First-principles data

According to HSE06 on r2SCAN geometries, an In atom (bonded to 6 O at 2.07 to 2.44 Å) in amorphous In-Zn-O with In:Zn = 2:1 (defect-free quenched configuration #3) (remark: such values missed their lab check, which had only other elements; a learned potential made the glass) has a ¹¹⁵In quadrupolar coupling constant C_Q of -189 MHz. According to HSE06 on r2SCAN geometries, an In atom (bonded to 6 O; 3.54 Å from the defect) at an O vacancy holding one H (charge +1; as H on metal; the missing O was bonded to 4 In; nearest metals In at 2.1 Å, In at 2.2 Å, In at 2.2 Å, In at 2.4 Å and In at 3.8 Å) in amorphous In-Zn oxide (In:Zn = 5:1) (remark: such values missed their lab check, which had only other elements; a learned potential made the glass; includes a lasting rearrangement of the glass; the sign means little, as η is near 1) has a ¹¹⁵In quadrupolar coupling constant C_Q of -94 MHz. According to LAK on r2SCAN geometries, an In atom (bonded to 4 O; 3.36 Å from the defect) at interstitial H (charge -1; as a hydroxyl; nearest metals Zn at 2.5 Å, In at 2.8 Å, In at 3.0 Å, In at 3.1 Å and Zn at 3.2 Å) in In-Ga-Zn oxide (amorphous, 2:1:2 metal atomic ratio) (remark: such values missed their lab check, which had only other elements; a learned potential made the glass; metals trap two of the electrons, and in HSE06 such forms are almost never as stable as charge +1) has a ¹¹⁵In quadrupolar coupling constant C_Q of 224 MHz. At the HSE06 on r2SCAN geometries level, an In atom (bonded to 6 O; 3.77 Å from the defect) at an O vacancy (charge 0; the missing O was bonded to 1 In and 2 Zn; nearest metals In at 1.3 Å, Zn at 1.7 Å, Zn at 2.7 Å, Zn at 2.8 Å and Zn at 3.2 Å) in In-Ga-Zn oxide (amorphous, 5:1:6 metal atomic ratio) (remark: such values missed their lab check, which had only other elements; a learned potential made the glass; includes a lasting rearrangement of the glass) shows a ¹¹⁵In quadrupolar coupling constant C_Q of 129 MHz. According to r2SCAN meta-GGA, an In atom (bonded to 6 O; to 5 O without the defect; 3.39 Å from the defect) at an O vacancy holding two H (charge 0; as two H on metals; the missing O was bonded to 4 In; nearest metals In at 2.2 Å, In at 2.2 Å, In at 2.2 Å, In at 2.4 Å and In at 3.7 Å) in amorphous In-Ga oxide (In:Ga = 3:1) (remark: such values missed their lab check, which had only other elements; a learned potential made the glass) has a ¹¹⁵In quadrupolar coupling constant C_Q of 296 MHz and a quadrupole asymmetry parameter η of 0.85. At the HSE06 on r2SCAN geometries level, an In atom (neighbours O at 2.07, 2.09, 2.11, 2.14 and 2.15 Å; nearest metal In at 2.96 Å; 2.2 Å from the defect) at an O vacancy (charge +2; the missing O was bonded to 4 In; nearest metals In at 2.2 Å, In at 2.5 Å, In at 2.5 Å, In at 2.6 Å and In at 3.1 Å) in In-Ga-Zn oxide (amorphous, 4:1:1 metal atomic ratio) (remark: such values missed their lab check, which had only other elements; a learned potential made the glass) shows a ¹¹⁵In quadrupolar coupling constant C_Q of 186 MHz and a quadrupole asymmetry parameter η of 0.80. At the r2SCAN meta-GGA level, an In atom (bonded to 6 O; 2.98 Å from the defect) at interstitial H (charge +1; as a hydroxyl; nearest metals Ga at 2.3 Å, Ga at 2.6 Å, In at 2.6 Å, In at 3.0 Å and Ga at 3.0 Å) in In-Ga-Zn oxide (amorphous, 2:3:1 metal atomic ratio) (remark: such values missed their lab check, which had only other elements; a learned potential made the glass) shows a ¹¹⁵In quadrupolar coupling constant C_Q of -309 MHz and a quadrupole asymmetry parameter η of 0.77. At the LAK on r2SCAN geometries level, an In atom (bonded to 5 O and 1 H; to 6 O without the defect; 1.88 Å from the defect) at an O vacancy with two H 3.6 and 3.9 Å away (charge +2; as one H on metal and a hydroxyl; the missing O was bonded to 1 In and 3 Zn; the metals nearest to the vacant site are Zn at 1.7 Å, Zn at 2.2 Å, Zn at 2.2 Å, In at 2.5 Å and Zn at 3.0 Å) in In-Ga-Zn oxide (amorphous, 2:1:3 metal atomic ratio) (remark: such values missed their lab check, which had only other elements; a learned potential made the glass) shows a ¹¹⁵In quadrupolar coupling constant C_Q of -75 MHz. According to HSE06 on r2SCAN geometries, an In atom (bonded to 5 O; 3.36 Å from the defect) at interstitial H (charge -1; as a hydroxyl; nearest metals In at 2.6 Å, In at 2.6 Å, Ga at 2.7 Å, In at 2.7 Å and Ga at 3.0 Å) in In-Ga-Zn oxide (amorphous, 3:2:1 metal atomic ratio) (remark: such values missed their lab check, which had only other elements; a learned potential made the glass; it may ionize in a larger cell; metals trap two of the electrons, and in HSE06 such forms are almost never as stable as charge +1) has a ¹¹⁵In quadrupolar coupling constant C_Q of 336 MHz. According to HSE06 on r2SCAN geometries, an In atom (bonded to 5 O at 2.07 to 2.20 Å) in amorphous In-Ga-O with In:Ga = 2:1 (defect-free quenched configuration #6) (remark: such values missed their lab check, which had only other elements; a learned potential made the glass) has a ¹¹⁵In quadrupolar coupling constant C_Q of 241 MHz. According to HSE06 on r2SCAN geometries, an In atom (bonded to 6 O at 2.01 to 2.60 Å) in amorphous-phase In2O3 (defect-free quenched configuration #5) (remark: such values missed their lab check, which had only other elements; a learned potential made the glass) has a ¹¹⁵In quadrupolar coupling constant C_Q of -411 MHz. At the LAK on r2SCAN geometries level, an In atom (bonded to 6 O; 3.93 Å from the defect) at an O vacancy (charge +2; the missing O was bonded to 1 In and 2 Zn; nearest metals Zn at 2.0 Å, In at 2.1 Å, Zn at 2.4 Å, Zn at 3.4 Å and Zn at 3.4 Å) in amorphous In-Zn-O with In:Zn = 1:1 (remark: such values missed their lab check, which had only other elements; a learned potential made the glass; includes a lasting rearrangement of the glass; the sign means little, as η is near 1) shows a ¹¹⁵In quadrupolar coupling constant C_Q of 113 MHz. According to HSE06 on r2SCAN geometries, an In atom (bonded to 5 O; to 4 O without the defect; 3.26 Å from the defect) at an O vacancy (charge +2; the missing O was bonded to 1 In and 2 Ga; nearest metals In at 1.9 Å, Ga at 2.0 Å, Ga at 2.6 Å, Ga at 2.7 Å and In at 3.3 Å) in amorphous In-Ga-O with In:Ga = 1:5 (remark: such values missed their lab check, which had only other elements; a learned potential made the glass; includes a lasting rearrangement of the glass) has a ¹¹⁵In quadrupolar coupling constant C_Q of -256 MHz. According to HSE06 on r2SCAN geometries, an In atom (bonded to 5 O at 2.07 to 2.28 Å) in In-Ga-Zn oxide (amorphous, 3:1:1 metal atomic ratio) (defect-free quenched configuration #5) (remark: such values missed their lab check, which had only other elements; a learned potential made the glass) has a ¹¹⁵In quadrupolar coupling constant C_Q of 181 MHz. At the r2SCAN meta-GGA level, an In atom (bonded to 5 O; to 6 O without the defect; 2.61 Å from the defect) at an O vacancy (charge 0; the missing O was bonded to 2 In and 2 Ga; nearest metals Ga at 1.8 Å, In at 1.9 Å, Ga at 2.4 Å, In at 2.6 Å and Ga at 3.4 Å) in low-density non-crystalline InGaZnO4 (mass density 5.53 g/cm³) (remark: such values missed their lab check, which had only other elements; a learned potential made the glass; the sign means little, as η is near 1) shows a ¹¹⁵In quadrupolar coupling constant C_Q of 187 MHz and a quadrupole asymmetry parameter η of 0.99. According to HSE06 on r2SCAN geometries, an In atom (bonded to 5 O; to 6 O without the defect; 2.47 Å from the defect) at an O vacancy (charge +2; the missing O was bonded to 1 In and 2 Ga; nearest metals Ga at 2.0 Å, Ga at 2.3 Å, In at 2.5 Å, Ga at 2.9 Å and Ga at 3.1 Å) in amorphous In-Ga-O with In:Ga = 1:2 (remark: such values missed their lab check, which had only other elements; a learned potential made the glass) has a ¹¹⁵In quadrupolar coupling constant C_Q of -219 MHz.